We ran HSE06 on the Zr_Al–O_N center in AlN (charge 0, spin 1, about Cs symmetry, nucleus: Al with 4 N at 1.84 to 1.90 Å, 3.26 Å from the atom with the most spin, mean of 2 alike) (remark: the ground state is unsure; the sign means little, as η is near 1) and found that its ²⁷Al CQ is -2.59 MHz and its η_EFG is 0.98.
When the Si_Al–C_Al center in corundum (Al2O3) (charge +1, spin 1/2, about C3 symmetry, nucleus: Al with 6 O at 1.80 to 2.14 Å, 3.12 Å from the atom with the most spin, mean of 3 alike) is calculated with PBEsol on HSE06 geometries, the ²⁷Al CQ is 6.32 MHz and the net spin within the atom's Voronoi cell is 0.009 electrons.